Simulation summary

| Crystal | Space group | System | Method | r²SCAN adsorption energy E_ads of molecularly adsorbed H2S [eV] |
|---|---|---|---|---|
| TaPd5Te | P4/mmm, #123 | (001)-oriented surface | DFT (r2SCAN) | -0.16 |
| L12 Pt3Pb | - | (111)-oriented surface | DFT (r2SCAN) | -0.54 |